Simulation summary

- Mg29O28 in P4/mmm: DFT (r2SCAN) crystallographic density D_x 3.16 g/cc, cohesive energy 5.08 eV atom⁻¹
- Ba31Se32 in Amm2: r2SCAN+rVV10 crystallographic density D_x 4.90 g/cc, E_hull (compound itself excluded from the hull) 52 meV atom⁻¹, cohesive energy 4.77 eV atom⁻¹
- Ge3MoTe3O2F16 in C2: r2SCAN+rVV10 crystallographic density D_x 4.57 g/cc, cohesive energy 4.09 eV atom⁻¹
- Zr4BN in C2/m: DFT (r2SCAN) crystallographic density D_x 6.42 g/cc, E_hull (compound itself excluded from the hull) 80 meV atom⁻¹, cohesive energy 6.50 eV atom⁻¹, density of states at the Fermi energy 0.67 per eV per atom